Simulation summary

Task: estimate the HSE06 result for a Si_3≡C• defect near the interface of SiO2 on the polar faces of 4H-SiC (depth 0.9 Å in the 4H-SiC, SiO2 on C-face (000-1), interface 2) (remark: one site in one model; this method failed its lab check).
Answer: Fermi level above the 4H-SiC VBM at which charge states 0 and -1 have equal formation energy 1.87 eV